- LuTlS₂ (11-20) (R-3m), 7.7 Å film: GAM calculated smallest direct gap 2.112 eV
- Li₂SiS₃ (Cc): HSE06 volume 19.4 Å³ per atom
- PdAuAl₄ (P4/mmm): TM (remark: doubtful: it includes the strain energy of another functional's geometry) formation energy -0.38 eV per atom
- Ag₃Zn₃In (0001) (P6₃/m), 4.6 Å film: r2SCAN surface energy 0.74 J/m²